Calculated properties

Hg2Cd4SeTe5 [No. 8]
functional: PET-OMat-S (machine-learned potential)
frequency of the lowest Γ-point optical mode (negative values denote imaginary frequencies): 21.42 cm^-1

Cu3CoW4Nb4Ti4 [No. 215]
functional: MACE-MPA-0 (machine-learned potential)
frequency of the lowest Γ-point optical mode (negative values denote imaginary frequencies): 94.55 cm^-1